{"compound": "CaSc2In3", "space_group": "P4/mmm", "method": "r2SCAN+SOC", "density of states N(E) averaged over approximately EF ± 0.2 eV [states/eV per atom]": 0.680}
{"compound": "RuCoAl2", "space_group": "Fm-3m", "method": "DFT-LDA", "density of states N(E) averaged over approximately EF ± 0.2 eV [states/eV per atom]": 0.578, "mean magnitude of the group velocity on the Fermi surface [10⁵ m/s]": 4.522}
{"compound": "Sc3Ru2Au", "space_group": "Cmmm", "method": "rev-vdW-DF2", "density of states N(E) averaged over approximately EF ± 0.2 eV [states/eV per atom]": 0.321}
{"compound": "CsCl-type RhIn", "space_group": "Pm-3m", "system": "+0.8% (110) biaxial strain", "method": "DFT-LDA", "density of states N(E) averaged over approximately EF ± 0.2 eV [states/eV per atom]": 0.601, "mean magnitude of the group velocity on the Fermi surface [10⁵ m/s]": 4.052, "E_strain [meV atom⁻¹]": 1.390, "average in-plane stress (σxx + σyy)/2 (tensile > 0) [GPa]": 1.822}
{"compound": "Ti3Te5Se", "space_group": "R3", "method": "BEEF-vdW", "density of states N(E) averaged over approximately EF ± 0.2 eV [states/eV per atom]": 0.476}
{"compound": "L12 TiAl3", "system": "[110]–[001] shear strain: +1.5%", "method": "DFT (PBEsol)", "density of states N(E) averaged over approximately EF ± 0.2 eV [states/eV per atom]": 0.591, "mean magnitude of the group velocity on the Fermi surface [10⁵ m/s]": 5.187, "E_strain [meV atom⁻¹]": 0.908, "shear stress component [GPa]": 1.270}
{"compound": "Mg3Ir2ZnSi2", "space_group": "P3m1", "method": "DFT-LDA", "density of states N(E) averaged over approximately EF ± 0.2 eV [states/eV per atom]": 0.225}
{"compound": "RuPt", "space_group": "P-3m1", "system": "lattice fixed to that of RuNi", "method": "DFT (PBEsol)", "density of states N(E) averaged over approximately EF ± 0.2 eV [states/eV per atom]": 1.069, "mean magnitude of the group velocity on the Fermi surface [10⁵ m/s]": 4.219, "direction-averaged Drude plasma frequency [eV]": 7.760, "bare in-plane plasma frequency ωp,ab [eV]": 7.993, "intraband plasma frequency ωp (E ∥ c) [eV]": 7.273, "direction-averaged ρλ [10⁻¹⁶ Ω m²]": 4.553}